{"formula": "bixbyite In2O3", "case": "indium-site vacancy, charge +1, spin 1, on the In site with 6 O at a mean 2.19 Å, about C1 symmetry, nucleus: In with 6 O at 2.11 to 2.23 Å, 2.18 Å from the atom with the most spin", "xc": "DD-PBE0 on HSE06 geometries", "remark": "a lower, rearranged state exists; the state is in doubt", "quadrupole coupling eQVzz/h of ¹¹⁵In [MHz]": 169, "net spin on the atom (in its Voronoi cell) [electrons]": -0.006}
{"formula": "Ga1 In1 O4 Zn1", "sg": "P2/m", "case": "aluminum on the gallium site paired with the oxygen self-interstitial, Ga and Zn ordered in rows, charge +1, spin 1/2, about Cs symmetry, nucleus: In with 6 O at 2.13 to 2.36 Å, 2.36 Å from the atom with the most spin", "xc": "PBEsol on HSE06 geometries", "quadrupole coupling eQVzz/h of ¹¹⁵In [MHz]": 197, "net spin on the atom (in its Voronoi cell) [electrons]": -0.001}